Calculated properties

An O atom (bonded to 2 Ga and 2 Zn; to 2 Ga and 1 Zn without the defect; 3.10 Å from the defect) at an O vacancy holding two H (charge +2; as one H on metal and a hydroxyl; the missing O was bonded to 1 In, 1 Ga and 1 Zn; nearest metals Zn at 1.9 Å, Ga at 2.0 Å, In at 2.5 Å, Ga at 2.7 Å and Ga at 3.1 Å) in InGaZnO4 (amorphous) was studied in DFT-r2SCAN (remark: not checked against measurements; a learned potential made the glass; without the cell's charged background, about 0.2 eV higher per unit of positive charge; with the core hole its sign may differ), where its initial-state O 1s binding-energy shift (relative to its element's mean in the defect-free film) equals 0.89 eV and its initial-state O 1s binding-energy shift (relative to the same atom without the defect) equals 0.65 eV. An O atom (bonded to 1 Ga and 2 Zn; 3.62 Å from the defect) at an O vacancy holding one H (charge +1; as H on metal; the missing O was bonded to 2 In and 1 Ga; nearest metals Ga at 1.8 Å, In at 2.1 Å, In at 2.2 Å, Ga at 3.1 Å and Ga at 3.2 Å) in amorphous In-Ga-Zn-O (In:Ga:Zn = 1:3:2) was studied in DFT-r2SCAN (remark: not checked against measurements; a learned potential made the glass; without the cell's charged background, about 0.2 eV higher per unit of positive charge; with the core hole its sign may differ), where its initial-state O 1s binding-energy shift (relative to its element's mean in the defect-free film) equals -0.24 eV and its initial-state O 1s binding-energy shift (relative to the same atom without the defect) equals 0.18 eV. Within DFT-r2SCAN, an O atom (bonded to 3 In and 1 Zn; 2.96 Å from the defect) at an O vacancy holding one H (charge +1; as H on metal; the missing O was bonded to 2 In, 1 Ga and 1 Zn; nearest metals Ga at 2.0 Å, Zn at 2.2 Å, In at 2.4 Å, In at 2.6 Å and In at 2.8 Å) in amorphous In-Ga-Zn-O (In:Ga:Zn = 4:1:1) (remark: not checked against measurements; a learned potential made the glass; without the cell's charged background, about 0.2 eV higher per unit of positive charge; with the core hole its sign may differ) is found to have an initial-state O 1s binding-energy shift (relative to its element's mean in the defect-free film) of 0.39 eV and an initial-state O 1s binding-energy shift (relative to the same atom without the defect) of 0.23 eV. An O atom (bonded to 1 In and 2 Zn; 3.65 Å from the defect) at an O vacancy holding one H (charge +1; as H on metal; the missing O was bonded to 1 In, 1 Ga and 2 Zn; nearest metals Ga at 1.7 Å, In at 2.2 Å, Zn at 2.9 Å, Zn at 3.0 Å and Zn at 3.0 Å) in amorphous In-Ga-Zn-O (In:Ga:Zn = 3:1:2) was studied in DFT-r2SCAN (remark: not checked against measurements; a learned potential made the glass; includes a lasting rearrangement of the glass; without the cell's charged background, about 0.2 eV higher per unit of positive charge; with the core hole its sign may differ), where its initial-state O 1s binding-energy shift (relative to its element's mean in the defect-free film) equals -0.49 eV and its initial-state O 1s binding-energy shift (relative to the same atom without the defect) equals -0.03 eV. An O atom (bonded to 1 Ga and 2 Zn; 3.25 Å from the defect) at an O vacancy (charge 0; the missing O was bonded to 1 Ga and 2 Zn; nearest metals Zn at 1.5 Å, Ga at 1.6 Å, Zn at 1.8 Å, Zn at 3.4 Å and In at 3.6 Å) in amorphous In-Ga-Zn-O (In:Ga:Zn = 1:1:4) was studied in DFT-r2SCAN (remark: not checked against measurements; a learned potential made the glass; with the core hole its sign may differ), where its initial-state O 1s binding-energy shift (relative to its element's mean in the defect-free film) equals -0.46 eV and its initial-state O 1s binding-energy shift (relative to the same atom without the defect) equals -0.12 eV. Within DFT-r2SCAN, an O atom (bonded to 3 In; 3.46 Å from the defect) at an O vacancy (charge +2; the missing O was bonded to 3 In; nearest metals In at 2.3 Å, In at 2.4 Å, In at 2.5 Å, In at 2.8 Å and Ga at 3.7 Å) in amorphous indium gallium oxide with an atomic In:Ga ratio of 3:1 (remark: not checked against measurements; a learned potential made the glass; without the cell's charged background, about 0.2 eV higher per unit of positive charge; with the core hole its sign may differ) is found to have an initial-state O 1s binding-energy shift (relative to its element's mean in the defect-free film) of -0.23 eV and an initial-state O 1s binding-energy shift (relative to the same atom without the defect) of 0.19 eV. An O atom (bonded to 3 In and 1 Zn; 3.73 Å from the defect) at interstitial H (charge -1; as a hydroxyl; nearest metals Zn at 2.4 Å, Zn at 2.5 Å, Zn at 2.5 Å, Zn at 2.5 Å and Zn at 2.6 Å) in amorphous indium zinc oxide with an atomic In:Zn ratio of 1:5 was studied in DFT-r2SCAN (remark: not checked against measurements; a learned potential made the glass; it may ionize in a larger cell; metals trap two of the electrons, and in HSE06 such forms are almost never as stable as charge +1; without the cell's charged background, about 0.2 eV higher per unit of positive charge; with the core hole its sign may differ), where its initial-state O 1s binding-energy shift (relative to its element's mean in the defect-free film) equals -0.01 eV and its initial-state O 1s binding-energy shift (relative to the same atom without the defect) equals -0.01 eV. An O atom (bonded to 1 Ga and 2 Zn; to 1 In, 1 Ga and 2 Zn without the defect; 2.70 Å from the defect) at an O vacancy holding two H (charge 0; as two H on metals; the missing O was bonded to 3 In and 1 Zn; nearest metals In at 2.1 Å, Zn at 2.3 Å, In at 2.5 Å, In at 2.6 Å and Zn at 3.4 Å) in amorphous In-Ga-Zn-O (In:Ga:Zn = 1:1:2) was studied in DFT-r2SCAN (remark: not checked against measurements; a learned potential made the glass; includes a lasting rearrangement of the glass; with the core hole its sign may differ), where its initial-state O 1s binding-energy shift (relative to its element's mean in the defect-free film) equals 0.38 eV and its initial-state O 1s binding-energy shift (relative to the same atom without the defect) equals 0.12 eV. An O atom (bonded to 2 In and 1 Zn; 3.15 Å from the defect) at an O vacancy (charge 0; the missing O was bonded to 3 In and 1 Zn; nearest metals Zn at 1.7 Å, In at 1.8 Å, In at 2.2 Å, In at 2.6 Å and Zn at 3.5 Å) in amorphous In-Ga-Zn-O (In:Ga:Zn = 2:1:1) was studied in DFT-r2SCAN (remark: not checked against measurements; a learned potential made the glass; with the core hole its sign may differ), where its initial-state O 1s binding-energy shift (relative to its element's mean in the defect-free film) equals -0.02 eV and its initial-state O 1s binding-energy shift (relative to the same atom without the defect) equals 0.19 eV. Within DFT-r2SCAN, an O atom (bonded to 1 In and 2 Ga; 3.76 Å from the defect) at interstitial H (charge -1; as a hydroxyl; nearest metals Zn at 2.5 Å, In at 2.7 Å, Zn at 2.7 Å, In at 3.0 Å and Ga at 3.1 Å) in amorphous In-Ga-Zn-O (In:Ga:Zn = 2:2:1) (remark: not checked against measurements; a learned potential made the glass; metals trap two of the electrons, and in HSE06 such forms are almost never as stable as charge +1; without the cell's charged background, about 0.2 eV higher per unit of positive charge; with the core hole its sign may differ) is found to have an initial-state O 1s binding-energy shift (relative to its element's mean in the defect-free film) of 0.15 eV and an initial-state O 1s binding-energy shift (relative to the same atom without the defect) of 0.07 eV. Within DFT-r2SCAN, an O atom (bonded to 1 Ga and 3 Zn; 3.52 Å from the defect) at an O vacancy holding one H (charge +1; as H on metal; the missing O was bonded to 1 Ga and 2 Zn; nearest metals Ga at 1.9 Å, Zn at 2.0 Å, Zn at 2.6 Å, Zn at 2.8 Å and Zn at 2.9 Å) in amorphous gallium zinc oxide with an atomic Ga:Zn ratio of 1:5 (remark: not checked against measurements; a learned potential made the glass; includes a lasting rearrangement of the glass; without the cell's charged background, about 0.2 eV higher per unit of positive charge; with the core hole its sign may differ) is found to have an initial-state O 1s binding-energy shift (relative to its element's mean in the defect-free film) of 0.82 eV and an initial-state O 1s binding-energy shift (relative to the same atom without the defect) of 0.28 eV. An O atom (of a hydroxyl; neighbours In at 2.08 Å (which has 6 O), In at 2.18 Å (5 O); H at 0.995 Å; 1.0 Å from the defect) at interstitial H (charge -1; as a hydroxyl; nearest metals In at 2.5 Å, Ga at 2.5 Å, In at 2.6 Å, In at 2.6 Å and In at 2.9 Å) in amorphous indium gallium oxide with an atomic In:Ga ratio of 2:1 was studied in DFT-r2SCAN (remark: not checked against measurements; a learned potential made the glass; it may ionize in a larger cell; metals trap two of the electrons, and in HSE06 such forms are almost never as stable as charge +1; includes a lasting rearrangement of the glass; without the cell's charged background, about 0.2 eV higher per unit of positive charge; with the core hole its sign may differ), where its initial-state O 1s binding-energy shift (relative to its element's mean in the defect-free film) equals 0.04 eV and its initial-state O 1s binding-energy shift (relative to the same atom without the defect) equals 0.18 eV. Within DFT-r2SCAN, an O atom (bonded to 1 In and 3 Zn; 3.63 Å from the defect) at interstitial H (charge -1; as H on metal; nearest metals Zn at 1.6 Å, Zn at 1.9 Å, In at 2.7 Å, Zn at 2.9 Å and Zn at 2.9 Å) in amorphous indium zinc oxide with an atomic In:Zn ratio of 1:3 (remark: not checked against measurements; a learned potential made the glass; usually not the lowest form at this charge; includes a lasting rearrangement of the glass; without the cell's charged background, about 0.2 eV higher per unit of positive charge; with the core hole its sign may differ) is found to have an initial-state O 1s binding-energy shift (relative to its element's mean in the defect-free film) of -0.17 eV and an initial-state O 1s binding-energy shift (relative to the same atom without the defect) of 0.01 eV. Within DFT-r2SCAN, an O atom (bonded to 4 In; 2.62 Å from the defect) at interstitial H (charge -1; as H on metal; nearest metals In at 1.9 Å, In at 2.0 Å, In at 2.8 Å, In at 2.8 Å and In at 3.1 Å) in In2O3 (amorphous) (remark: not checked against measurements; a learned potential made the glass; usually not the lowest form at this charge; includes a lasting rearrangement of the glass; without the cell's charged background, about 0.2 eV higher per unit of positive charge; with the core hole its sign may differ) is found to have an initial-state O 1s binding-energy shift (relative to its element's mean in the defect-free film) of -0.36 eV and an initial-state O 1s binding-energy shift (relative to the same atom without the defect) of -0.29 eV. An O atom (bonded to 3 Ga; 3.62 Å from the defect) at interstitial H (charge -1; as a hydroxyl; nearest metals Ga at 2.4 Å, Ga at 2.4 Å, Ga at 2.8 Å, Ga at 3.0 Å and Ga at 3.3 Å) in amorphous Ga2O3 was studied in DFT-r2SCAN (remark: not checked against measurements; a learned potential made the glass; metals trap two of the electrons, and in HSE06 such forms are almost never as stable as charge +1; includes a lasting rearrangement of the glass; without the cell's charged background, about 0.2 eV higher per unit of positive charge; with the core hole its sign may differ), where its initial-state O 1s binding-energy shift (relative to its element's mean in the defect-free film) equals 0.21 eV and its initial-state O 1s binding-energy shift (relative to the same atom without the defect) equals 0.18 eV. Within DFT-r2SCAN, an O atom (bonded to 1 Ga and 2 Zn; to 2 Ga and 2 Zn without the defect; 2.00 Å from the defect) at interstitial H (charge +1; as a hydroxyl; nearest metals Zn at 2.4 Å, Zn at 2.4 Å, Zn at 2.5 Å, Ga at 2.6 Å and Ga at 2.7 Å) in amorphous gallium zinc oxide with an atomic Ga:Zn ratio of 1:1 (remark: not checked against measurements; a learned potential made the glass; includes a lasting rearrangement of the glass; without the cell's charged background, about 0.2 eV higher per unit of positive charge; with the core hole its sign may differ) is found to have an initial-state O 1s binding-energy shift (relative to its element's mean in the defect-free film) of -0.02 eV and an initial-state O 1s binding-energy shift (relative to the same atom without the defect) of -0.60 eV. An O atom (bonded to 3 In; to 4 In and 1 Ga without the defect; 3.12 Å from the defect) at interstitial H (charge +1; as a hydroxyl; nearest metals Ga at 2.4 Å, In at 2.7 Å, Ga at 3.0 Å, Ga at 3.0 Å and In at 3.1 Å) in amorphous In-Ga oxide (In:Ga = 1:1) was studied in DFT-r2SCAN (remark: not checked against measurements; a learned potential made the glass; without the cell's charged background, about 0.2 eV higher per unit of positive charge; with the core hole its sign may differ), where its initial-state O 1s binding-energy shift (relative to its element's mean in the defect-free film) equals -0.42 eV and its initial-state O 1s binding-energy shift (relative to the same atom without the defect) equals -0.10 eV.